Task: estimate the DFT-r2SCAN result for C migration by the interstitial mechanism in WSi2 (space group I4/mmm) (at the highest saddle for diffusion in three dimensions, C next to 4 Si and 4 W).
Answer: minimum C-Si distance 1.97 Å, minimum C-W distance 2.51 Å, distance between the C atom and the closest Si site of the perfect lattice 1.74 Å and site-to-site distance d for the C jump 1.60 Å